Simulation summary

* VMo (space group Pm-3m, no. 221), Nb_{V} defect, 1 of 16 replaced: HSE06 hybrid DFT density of states within about 0.4 eV of the Fermi level 0.642 states/eV per atom
* Zr2Pd2AlSb (space group I-42d, no. 122), (1 1 0) facet, thickness t = 11.0 Å: r2SCAN meta-GGA work function 3.9 eV
* Sc6SnSe5 (space group C2/m, no. 12), Vac_{Se}[0] defect (site 3 of 3), 36-atom simulation cell, with respect to the elemental phases: SevenNet-l3i5 (machine-learned potential) defect formation energy 4.1 eV
* Ti3Ge (space group Cmcm, no. 63), (1 0 0) facet, thickness t = 9.0 Å: GGA-PBEsol density of states within about 0.2 eV of the Fermi level 1.247 states/eV per atom
* SnTi2Se6 (space group P-31m, no. 162): rev-vdW-DF2 (remark: doubtful: two programs disagree under rev-vdW-DF2) calculated band gap 0.0 eV
* GdCuO2 (space group R-3m, no. 166): SevenNet-l3i5 (machine-learned potential) bulk modulus 111 GPa
* ZnP2 (zinc diphosphide) (space group Pna2_1, no. 33), (1 0 0) facet, thickness t = 13.8 Å: PBEsol+D3(BJ) ionization energy 5.0 eV
* CuAlTe2 (space group I-42d), Rh substituting for Al, 1 in 8: r2SCAN meta-GGA (remark: doubtful) substitution energy 1.6 eV
* NaTaN2 (space group I-42d, no. 122), Si_{N} defect, 1 of 16 replaced: r2SCAN meta-GGA net spin moment of the cell 1 μB, largest spin moment on one atom 0.316 μB
* TlPbBr3 (space group Cmcm), Se substituting for Br (2-fold site), 1 in 18: GGA-PBEsol net spin moment of the cell 1 μB, largest spin moment on one atom 0.427 μB
* stannite Cu2ZnSiTe4 (space group I-42m, no. 121): r²SCAN+rVV10 calculated widest gap near the Fermi level 0.499 eV, calculated gap between filled and empty levels 0.499 eV; vs measured: band gap = 1.47 eV (stannite, 300 K, direct)
* RbKMn2F6 (space group I-42m, no. 121): r2SCAN meta-GGA (remark: not the ground state) calculated band gap 2.2 eV
* Ca4ZnO5 (space group I4): GGA-PBEsol elastic constant C33 183.3 GPa, elastic constant C44 70.93 GPa, Poisson's ratio (Hill average) 0.257, longitudinal speed of sound in a polycrystal 7.176 km/s, transverse speed of sound in a polycrystal 4.106 km/s, elastic Debye temperature 580.3 K
* Cs4Pb2Cl4I3Br (space group Amm2): BEEF-vdW mean electron mass 0.38 m_e
* RbH2OF (space group Pnma, no. 62), (0 1 0) facet, thickness t = 8.3 Å: BLYP ionization energy 6.3 eV
* Fe3O4 (space group Cmcm): DFT-LDA (remark: not the ground state) density of states within about 0.4 eV of the Fermi level 1.139 states/eV per atom, spin polarisation near the Fermi level -39.08 %, largest spin moment on one atom 3.551 μB; vs measured: Fe3O4 (Fd-3m): ordered moment = 4 μB (powder, for Fe, 298 K, A (tetrahedral) site, room temperature uncertain)